r²SCAN gives tetragonal Ag1 Cu3 O4 in P4$_{2}$/m, tetragonal a one-dimensional rms displacement of Ag atoms at 0 K of 0.043 angstrom, a one-dimensional rms displacement of Cu atoms at 0 K of 0.041 angstrom and a one-dimensional rms displacement of O atoms at 0 K of 0.058 angstrom. r²SCAN predicts that monoclinic In2 O7 Si2 in C2/m, monoclinic has a one-dimensional rms displacement of In atoms at 0 K of 0.033 angstrom, a one-dimensional rms displacement of Si atoms at 0 K of 0.039 angstrom and a one-dimensional rms displacement of O atoms at 0 K of 0.056 angstrom. r²SCAN+rVV10 gives La2Se3 in Pnma a one-dimensional rms displacement of La atoms at 0 K of 0.036 angstrom and a one-dimensional rms displacement of Se atoms at 0 K of 0.043 angstrom. r²SCAN+rVV10 gives orthorhombic As1 Ga1 Sr1 in Pnma, orthorhombic a one-dimensional rms displacement of Sr atoms at 0 K of 0.044 angstrom, a one-dimensional rms displacement of Ga atoms at 0 K of 0.046 angstrom and a one-dimensional rms displacement of As atoms at 0 K of 0.044 angstrom. r²SCAN+rVV10 predicts that orthorhombic As1 Ba1 F1 in Cmcm, orthorhombic has a one-dimensional rms displacement of Ba atoms at 0 K of 0.039 angstrom, a one-dimensional rms displacement of As atoms at 0 K of 0.049 angstrom and a one-dimensional rms displacement of F atoms at 0 K of 0.066 angstrom. r²SCAN predicts that tetragonal Te1 Zr3 in I-4, tetragonal has a one-dimensional rms displacement of Zr atoms at 0 K of 0.038 angstrom and a one-dimensional rms displacement of Te atoms at 0 K of 0.035 angstrom. r²SCAN+rVV10 gives LaAgSe2 in P21/c a one-dimensional rms displacement of Ag atoms at 0 K of 0.048 angstrom, a one-dimensional rms displacement of La atoms at 0 K of 0.038 angstrom and a one-dimensional rms displacement of Se atoms at 0 K of 0.043 angstrom. r²SCAN+rVV10 gives ilmenite-type TlSbO$_{3}$ a one-dimensional rms displacement of Tl atoms at 0 K of 0.040 angstrom, a one-dimensional rms displacement of Sb atoms at 0 K of 0.033 angstrom and a one-dimensional rms displacement of O atoms at 0 K of 0.058 angstrom. r²SCAN+U predicts that trigonal Cl6 Cs2 U1 in P-3m1, trigonal has a one-dimensional rms displacement of Cs atoms at 0 K of 0.055 angstrom, a one-dimensional rms displacement of U atoms at 0 K of 0.038 angstrom and a one-dimensional rms displacement of Cl atoms at 0 K of 0.072 angstrom. r²SCAN predicts that tetragonal Ca1 Li2 O4 Si1 in I-42m, tetragonal has a one-dimensional rms displacement of Li atoms at 0 K of 0.078 angstrom, a one-dimensional rms displacement of Ca atoms at 0 K of 0.049 angstrom, a one-dimensional rms displacement of Si atoms at 0 K of 0.041 angstrom and a one-dimensional rms displacement of O atoms at 0 K of 0.056 angstrom. r²SCAN predicts that trigonal Ag1 F6 Ru1 in P-31c, trigonal has a one-dimensional rms displacement of Ag atoms at 0 K of 0.055 angstrom, a one-dimensional rms displacement of Ru atoms at 0 K of 0.045 angstrom and a one-dimensional rms displacement of F atoms at 0 K of 0.077 angstrom. r²SCAN+rVV10 gives Ba3PtSe2 in Immm a one-dimensional rms displacement of Ba atoms at 0 K of 0.041 angstrom, a one-dimensional rms displacement of Pt atoms at 0 K of 0.041 angstrom and a one-dimensional rms displacement of Se atoms at 0 K of 0.046 angstrom.